## NbTiHfN3(010) surface [Imm2], thickness t = 4.4 Å
DFT-PBEsol results
surface energy: 1.6 J/m²

## Cu2SrAs2 [I4/mmm], Li replacing Cu, 1 of 10 replaced
DFT-r2SCAN results
lattice constant a: 4.211 Å
lattice constant c: 10.76 Å
mean distance from the doped site to its 4 nearest neighbours: 2.533 Å
change in volume per atom: 0.406 %

## Ni [I4/mmm], substitutional Zn impurity, +1.5% equibiaxial strain parallel to (001), Zn doping level 12.5%
DFT (LDA) results
density of states within about 0.4 eV of the Fermi level: 1.392 states/eV per atom
spin polarisation near the Fermi level: -43.78 %
net spin moment of the cell: 3.079 μB
largest spin moment on one atom: 0.491 μB

## CdSnO2 [Cm]
SevenNet-l3i5+D3(BJ) (machine-learned potential) results
volume: 19 Å³ per atom

## Au4Ti [C2/m], Mo replacing Ti, 1 of 6 replaced
DFT-PBE results
substitution energy: 2.8 eV

## InSn3 [Pm-3m], neutral Sn monovacancy, 32-atom supercell
DFT-PBE results
remark: doubtful
density of states within about 0.4 eV of the Fermi level: 0.539 states/eV per atom

## WTaSi4 [C2/m]
DFT-PBE results
lattice constant a: 8.655 Å
lattice constant b: 3.259 Å
lattice constant c: 6.516 Å

## GaN, (110)-cut slab, t ≈ 11 Å, outermost Ga atoms replaced with In
PBE0@PBE results
computed smallest direct gap: 1.916 eV